Calculated properties

| Formula | Space group | System | Theory | Result |
|---|---|---|---|---|
| alpha-PbO2-type SnO₂ | Pbcn, no. 60 | (110) face | r2SCAN | surface energy 1.50 J/m² |
| monoclinic BaSn₂S₃ | P2₁/m, no. 11 | - | AMSET without the carriers' screening of phonons (r2SCAN's bands fitted to HSE06's, with spin-orbit coupling) | mobility of holes at 900 K by AMSET 4 cm²/(V s); peak power factor with holes at 900 K by AMSET 1.9 μW/(cm K²); Seebeck coefficient with 10¹⁹ holes per cm³ at 900 K by AMSET 388 μV/K; peak figure of merit with holes at 900 K for an assumed lattice 0.17; mobility of holes at 900 K by AMSET along the second-best axis 5 cm²/(V s); rate at which polar phonons scatter holes in the pure crystal at 900 K 457.5 per ps |